With HSE06 hybrid DFT, we obtain for a Ni-for-Si substitution in 3C-silicon carbide (space group F-43m) (3C polytype, charge -1, spin 3/2, about Td symmetry, nucleus: Ni with 4 C at 1.98 Å, part of the defect and with the most spin) a local spin population from Voronoi analysis of 1.722 electrons, a s-projected spin magnetization within the atom's PAW sphere of 0.002 electrons, a local p-channel spin population (PAW-sphere projection) of 0.090 electrons and a d-projected spin magnetization within the atom's PAW sphere of 1.491 electrons. Calculations on a Zr-for-Hf substitution adjacent to a Si-for-Hf substitution in m-hafnium oxide (charge -1, spin 1/2, about C1 symmetry, nucleus: Hf with 7 O at 2.03 to 2.24 Å, 3.46 Å from the atom with the most spin) with HSE06 hybrid DFT yield a local spin population from Voronoi analysis of 0.009 electrons, a local p-channel spin population (PAW-sphere projection) of 0.001 electrons and a d-projected spin magnetization within the atom's PAW sphere of 0.009 electrons.